At the RPBE//rev-vdW-DF2 level, the overall W(s) deposition reaction from WF6(g) and B2H6(g), releasing 2 BF3(g) and 3 H2(g) (remark: this method missed its lab check, putting depositions too far uphill) shows an electronic reaction energy of -3.17 eV, a reaction free energy with each gas at 1 bar (200 °C) of -5.25 eV, a reaction free energy with each gas at 1 bar (300 °C) of -5.62 eV and a reaction free energy with each gas at 1 bar (400 °C) of -5.99 eV.

At the r²SCAN+rVV10//rev-vdW-DF2 level, the reaction Ni(acac)2(g) + 3 O2(g) → Ni(s) + 10 CO(g) + 7 H2(g) (acac: acetylacetonate) (remark: this method missed its lab check, putting depositions too far uphill) shows an electronic reaction energy of 3.39 eV, a reaction free energy with each gas at 1 bar (200 °C) of -7.45 eV, a reaction free energy with each gas at 1 bar (300 °C) of -9.30 eV and a reaction free energy with each gas at 1 bar (400 °C) of -11.17 eV.

According to optB88-vdW//rev-vdW-DF2, the reaction Co(tmeda)Cl2(g) + 2/7 (CH3)2NNH2(g) → Co(s) + 6/7 tmeda(g) + 1/7 CH3N(CH3)CHCHN(CH3)CH3(g) + 4/7 HCN(g) + 2 HCl(g) (tmeda: tetramethylethylenediamine) (remark: this method missed its lab check, putting depositions too far uphill) has an electronic reaction energy of 1.84 eV, a reaction free energy with each gas at 1 bar (200 °C) of -0.04 eV, a reaction free energy with each gas at 1 bar (300 °C) of -0.36 eV and a reaction free energy with each gas at 1 bar (400 °C) of -0.68 eV.